| crystal | space group | system | theory | result |
|---|---|---|---|---|
| WFe4Ge | Imma, #74 | - | r2SCAN | electronic density of states at the Fermi level N(EF) 0.50 per eV per atom |
| C9H13Cl2N3O4PtS | P-1 | - | r2SCAN+rVV10 | volume 11 Å³ per atom |
| NiIr2Pt | I-4m2, #119 | Ir-193 Mossbauer data | r2SCAN | mean IS (vs. metallic Ir) 0.08 mm/s |
| Na4SiO4 | P-1, #2 | - | r2SCAN | per-atom electron population of the occupied Si(3p) states 0.9; band center ε_3p − E_VBM of occupied Si states -3.16 eV; per-atom electron population of the occupied O(2p) states 5.3; band center ε_2p − E_VBM of occupied O states -1.59 eV |